Calculated properties

pristine cubic TaN(100), distorted, inhibitor layer of butylphosphonic acid (bound by BuPO3H2 → PC4H10O3* + ½ H2), in-plane cell area 1.54 nm² / r²SCAN+rVV10 (remark: this method missed its lab check on layers' densities and losses; its electronic state is in doubt; r2SCAN+rVV10's magnetism here may be an artefact) / saturated surface coverage, with filling stopped when sites run out or the energy gain per further molecule is more than 1.9 eV below that of the first 5.2 molecules per nm²
Si$_{0.5}$Ge$_{0.5}$(100) surface in which each Si–Ge dimer has OH on Si and H on Ge, with the OH alternating between the two sides of the row, inhibitor layer of aniline (bound by aniline → C6H6N* + H*, opening a bond of the surface), in-plane cell area 1.22 nm² / r²SCAN+rVV10 (remark: this method missed its lab check on layers' densities and losses; this layer may not form) / saturated surface coverage, with filling stopped when sites run out or the energy gain per further molecule is more than 0.6 eV below that of the first 3.3 molecules per nm²
clean (110)-oriented NiAl surface, inhibitor layer of butanethiol (bound by BuSH → C4H9S* + ½ H2), in-plane cell area 0.92 nm² / RPBE//r²SCAN+rVV10 (remark: r2SCAN+rVV10 missed its lab check on layers' densities and losses) / saturated surface coverage, with filling stopped when sites run out or the energy gain per further molecule is more than 0.9 eV below that of the first 4.3 molecules per nm²
bare tungsten(110), inhibitor layer of 1,2-ethanedithiol (bound by ethanedithiol → C2H5S2* + ½ H2), in-plane cell area 1.48 nm² / optB88-vdW//r²SCAN+rVV10 (remark: r2SCAN+rVV10 missed its lab check on layers' densities and losses; a denser layer of further products may form) / saturated surface coverage, with filling stopped when sites run out or the energy gain per further molecule is more than 2.0 eV below that of the first 3.4 molecules per nm²
GaN(0001) with 75% of the surface Ga atoms bearing OH and 25% bearing H$_2$O, inhibitor layer of aniline (bound by aniline + OH* → C6H6N* + H2O), in-plane cell area 1.05 nm² / HSE06-D3(BJ)//r²SCAN+rVV10 (remark: r2SCAN+rVV10 missed its lab check on layers' densities and losses; sensitive to the site; some protons have moved; the slab has a lower form; this layer may not form) / saturated surface coverage, with filling stopped when sites run out or the energy gain per further molecule is more than 0.5 eV below that of the first 2.9 molecules per nm²
amorphous TiO2 with 4.1 OH per nm², inhibitor layer of trimethoxy(propyl)silane (bound by Si(nPr)(OMe)3 + H* → SiC5H13O2* + CH4O), 1.46 nm² cell / rev-vdW-DF2//r²SCAN+rVV10 (remark: r2SCAN+rVV10 missed its lab check on layers' densities and losses; one patch of a glass that a learned potential made; sensitive to the site) / saturated surface coverage, with filling stopped when sites run out or the energy gain per further molecule is more than 0.9 eV below that of the first 2.7 molecules per nm²
bare rhodium(111), inhibitor layer of (dimethylamino)trimethylsilane (bound by SiMe3(NMe2) → SiC5H14N* + ½ H2), in-plane cell area 0.99 nm² / r²SCAN+rVV10 (remark: this method missed its lab check on layers' densities and losses) / saturated surface coverage, with filling stopped when sites run out or the energy gain per further molecule is more than 1.0 eV below that of the first 2.0 molecules per nm²
bare iridium(111), inhibitor layer of (dimethylamino)trimethylsilane (bound by SiMe3(NMe2) → SiC5H14N* + ½ H2), in-plane cell area 1.59 nm² / r²SCAN+rVV10 (remark: this method missed its lab check on layers' densities and losses) / saturated surface coverage, with filling stopped when sites run out or the energy gain per further molecule is more than 0.8 eV below that of the first 1.9 molecules per nm²
bare Ru(0001), inhibitor layer of pinacolborane (bound by HBpin → BC6H12O2* + ½ H2), 1.57 nm² cell / r²SCAN+rVV10 (remark: this method missed its lab check on layers' densities and losses) / saturated surface coverage, with filling stopped when sites run out or the energy gain per further molecule is more than 1.3 eV below that of the first 2.5 molecules per nm²
bare molybdenum(110), inhibitor layer of benzenethiol (bound by PhSH → C6H5S* + ½ H2), in-plane cell area 1.54 nm² / optB88-vdW//r²SCAN+rVV10 (remark: r2SCAN+rVV10 missed its lab check on layers' densities and losses) / saturated surface coverage, with filling stopped when sites run out or the energy gain per further molecule is more than 2.0 eV below that of the first 2.0 molecules per nm²
a-HfO$_2$ slab with 6.7 surface OH per nm², inhibitor layer of (dimethylamino)dimethyl(3,3,3-trifluoropropyl)silane (bound by SiMe2(C2H4CF3)(NMe2) + H* → SiC5H10F3* + C2H7N), in-plane cell area 1.19 nm² / rev-vdW-DF2//r²SCAN+rVV10 (remark: r2SCAN+rVV10 missed its lab check on layers' densities and losses; one patch of a glass that a learned potential made) / saturated surface coverage, with filling stopped when sites run out or the energy gain per further molecule is more than 0.5 eV below that of the first 1.7 molecules per nm²
clean (100)-oriented TiN surface, inhibitor layer of (dimethylamino)dimethyl(octyl)silane (bound by SiMe2(nOct)(NMe2) → SiC12H28N* + ½ H2), in-plane cell area 1.78 nm² / r²SCAN+rVV10 (remark: this method missed its lab check on layers' densities and losses; this layer may not form) / saturated surface coverage, with filling stopped when sites run out or the energy gain per further molecule is more than 0.5 eV below that of the first 1.1 molecules per nm²